At the PBEsol level, AlInN2 (space group P-4m2, tetragonal) shows a max. Γ phonon freq. (computed cell) of 648.1 1/cm and an alloy formation enthalpy from the F-43m parent compounds AlN and InN of 52.99 meV per atom.

At the r2SCAN level, PbCu2O2 (space group I41/amd, tetragonal) shows a max. Γ phonon freq. (computed cell) of 605.5 1/cm.

According to PET-OMAD-S (machine-learned potential), rubidium chloride (space group P63/mmc, hexagonal) has a max. Γ phonon freq. (computed cell) of 145.8 1/cm.

At the r2SCAN level, MgGeSbAsO8 (space group Cm, monoclinic) shows a max. Γ phonon freq. (computed cell) of 926.4 1/cm and an alloy formation enthalpy from the C2/m parent compounds MgGeSb2O8 and MgGeAs2O8 of 17.80 meV per atom.

According to r2SCAN, In2O3 (space group Pnma) has a max. Γ phonon freq. (computed cell) of 620.4 1/cm.

According to PET-OMat-S (machine-learned potential), Ta5Zr (space group P2/m) has a max. Γ phonon freq. (computed cell) of 174.6 1/cm.

At the PBEsol level, FrAu3SeS (space group Cm, monoclinic) shows a max. Γ phonon freq. (computed cell) of 335.7 1/cm and an alloy formation enthalpy from the P-3m1 parent compounds FrAu3Se2 and FrAu3S2 of 2.64 meV per atom.

According to PBEsol, Na3AlP2 (space group Ibam, orthorhombic) has a max. Γ phonon freq. (computed cell) of 405.2 1/cm.

According to r2SCAN, K2IClF2 (space group I4mm, tetragonal) has a max. Γ phonon freq. (computed cell) of 336.9 1/cm.

At the r2SCAN+D3(BJ) level, TeCl (space group C2/m, monoclinic) shows a max. Γ phonon freq. (computed cell) of 302.7 1/cm.

According to PET-OMat-S (machine-learned potential), La2AlIn3Te6 (space group Cm, monoclinic) has a max. Γ phonon freq. (computed cell) of 209.2 1/cm.

At the r2SCAN level, silica (space group C2, monoclinic) shows a max. Γ phonon freq. (computed cell) of 1220 1/cm.

According to PET-OMAD-S+D3(BJ) (machine-learned potential), In2TeSe (space group P1) (remark: doubtful: it relaxed to a cell whose proportions differ from the given one's by over 8%) has a max. Γ phonon freq. (computed cell) of 204.2 1/cm.

According to r2SCAN, Tl2PbBr2I2 (space group C2/m) has a max. Γ phonon freq. (computed cell) of 120.3 1/cm.

According to PBEsol, rock-salt MgSe (space group Fm-3m) has a max. Γ phonon freq. (computed cell) of 322.5 1/cm.

According to PBEsol, LuNbSe4 (space group P2/c, monoclinic) has a max. Γ phonon freq. (computed cell) of 279.4 1/cm.